DFT results

LuScAl$_2$O$_6$ in P$\bar{3}$m1; DD-r²SCANH with spin-orbit coupling; E$_g$^dir − E$_g$ (DD-r2SCANH) 0.28 eV
Zn2GeO4 in P4122; DD-r²SCANH with spin-orbit coupling; E$_g$^dir − E$_g$ (DD-r2SCANH) 0.02 eV
Zr3TiO8 in I-42m; DD-r²SCANH with spin-orbit coupling; E$_g$^dir − E$_g$ (DD-r2SCANH) 0.10 eV
PbFCl-type zirconium oxysulfide; DD-r²SCANH with spin-orbit coupling; E$_g$^dir − E$_g$ (DD-r2SCANH) 0.00 eV
PbYCuSe$_2$S in Cmcm; DD-r²SCANH with spin-orbit coupling; E$_g$^dir − E$_g$ (DD-r2SCANH) 0.25 eV
SnF$_3$ in R$\bar{3}$; DD-r²SCANH with spin-orbit coupling; E$_g$^dir − E$_g$ (DD-r2SCANH) 0.27 eV
Si$_{17}$N$_{21}$ in C2/m; DD-r²SCANH; E$_g$^dir − E$_g$ (DD-r2SCANH) 0.73 eV
SrSnN$_2$ in I$\bar{4}$2d; DD-r²SCANH with spin-orbit coupling; E$_g$^dir − E$_g$ (DD-r2SCANH) 0.00 eV
Pb$_2$SiO$_4$ (lead orthosilicate) in R3; DD-r²SCANH with spin-orbit coupling; E$_g$^dir − E$_g$ (DD-r2SCANH) 0.00 eV
Sc2UO6 in P-31m; DD-r²SCANH with spin-orbit coupling; E$_g$^dir − E$_g$ (DD-r2SCANH) 0.05 eV
MgSnSe$_2$ in R$\bar{3}$m; DD-r²SCANH with spin-orbit coupling; E$_g$^dir − E$_g$ (DD-r2SCANH) 0.26 eV
pyrargyrite (Ag3SbS3) in R3c; DD-r²SCANH with spin-orbit coupling; E$_g$^dir − E$_g$ (DD-r2SCANH) 0.54 eV